First-principles data

formula; case; theory; Ga-In bond length of the newly formed bond in the product [Å]; C-In bond length of the newly formed bond in the product [Å]
bare InN(0001)-2×2 surface with In adatoms; "reaction Ga(CH3)3(g) → Ga(CH3)2* + CH3* (dissociative adsorption; Ga(CH3)2 goes to the In adatom and CH3 to the In rest atom) at an adatom and the nearest rest atom (bare In and bare In), 1.30 nm² surface cell"; r2SCAN+rVV10; 2.76; 2.19